Simulation summary

Crystal  Case  Theory  net Bader charge of the reacting W atom at the TS [e]  net Bader charge of the reacting S atom at the TS [e]  net Bader charge of the reacting Mo atom at the TS [e]  net Bader charge of the reacting F atom at the TS [e]
bare W(110) surface  reaction [C4H9S]* + MoF6 → F* + [C4H9S]MoF5* at a full inhibitor layer of butanethiol (bound by BuSH → C4H9S* + ½ H2; 6.1 per nm²), simulation cell cross-section 1.48 nm²  r2SCAN+rVV10  0.26  -0.60  2.26  -0.76